an otherwise bare NiSi(010) slab (Pnma, with b the smallest lattice parameter) carrying 3.5 I adatoms per nm² (surface unit cell of 1.13 nm²) was studied in r2SCAN+rVV10 (remark: a rebuilt layer, which a real surface needn't reach; from a provisional projection; the starting surface has a lower form), where its mean I-Ni ICOHP (added I bonded to 1 Ni and 1 Si) equals -1.03 eV, its mean I-Ni bond order ICOBI (added I bonded to 1 Ni and 1 Si) equals 0.19, its mean I-Si ICOHP (added I bonded to 1 Ni and 1 Si) equals -3.56 eV and its mean I-Si bond order ICOBI (added I bonded to 1 Ni and 1 Si) equals 0.64.